Calculated properties

C2* decomposition to 2 C* over CoAl(110) with mixed Al–Co termination by harmonic transition-state theory on optB88-vdW//rev-vdW-DF2 (remark: the same calculation in rev-vdW-DF2 missed its lab check on barriers; the program warned about an electronic state; the saddle has no imaginary mode on a rigid slab; the surface itself rearranges) → decadic logarithm of the forward rate coefficient in s⁻¹ at 200 °C -0.5, decadic logarithm of the forward rate coefficient in s⁻¹ at 300 °C 1.8, decadic logarithm of the forward rate coefficient in s⁻¹ at 400 °C 3.5
surface reaction SiF₃I_ads → SiF₂I_ads + F_ads on C54-type TiSi₂(131) terminated by both Si and Ti atoms (axis convention a < b < c) by harmonic transition-state theory on r²SCAN+rVV10//rev-vdW-DF2 (remark: the same calculation in rev-vdW-DF2 missed its lab check on barriers; DFT didn't follow the whole path) → decadic logarithm of the forward rate coefficient in s⁻¹ at 200 °C 7.7, decadic logarithm of the forward rate coefficient in s⁻¹ at 300 °C 8.5, decadic logarithm of the forward rate coefficient in s⁻¹ at 400 °C 9.0, 300 °C reverse rate constant per site at unit coverages, log10(k/s⁻¹) -7.3, log10 of the reaction probability per incident gas molecule at 300 °C -0.3